DFT results

In2AlSb3 (I-4m2), (116) surface, ending in In2AlSb3 over In2AlSb3; r2SCAN+rVV10; surface energy 0.61 J/m²
(010) Ba2GaSbS5 surface (Pnma), Ba termination above S; r2SCAN+rVV10; surface energy 0.52 J/m²
(100) YNiO3 surface (Pnma), 2 O termination above Y; r²SCAN; surface energy 1.51 J/m²
(10-10) Ho7PtI12 surface (R-3), I termination above I, I, Ho, I, Ho, I, I, Ho and HoPt; r2SCAN+rVV10; surface energy 0.29 J/m²
(010) ordered W0.5Mo0.5 surface (Cmmm), WMo termination above WMo; r²SCAN; surface energy 3.27 J/m²
(010) Pr3AsS5Cl2 surface (Cc), half a layer of S termination above 2 Cl, As, 3 Pr, half a layer of S and 3 S; r²SCAN; surface energy 0.48 J/m²
AgInS2 (Pna21), (100) surface, ending in AgInS2 over AgInS2 and AgInS2; r²SCAN; surface energy 0.44 J/m²
(1-10) Sr(AsF6)F surface (P-1), F termination above F and F; r²SCAN; surface energy 0.23 J/m²